crystal, symmetry, case, method, strain-induced change in total energy [meV per atom], avg. in-plane stress (+ = tension) [GPa]
ordered Sc0.75In0.25N, C2/m, -0.5% biaxial strain in the (001) plane, SevenNet-0 (machine-learned potential), 0.660, -1.796
ordered InTe0.5S0.5, Fmmm, -1% biaxial strain in the (001) plane, MACE-MPA-0 (machine-learned potential), 1.040, -0.541